rubidium lanthanum bromide Rb$_{2}$LaBr$_{5}$ (Pnma, orthorhombic); HSEsol; calculated direct gap E$_{g}$^dir: 5.43 eV; mass density: 4.28 g/cm³; energy relative to competing phases: -34 meV atom⁻¹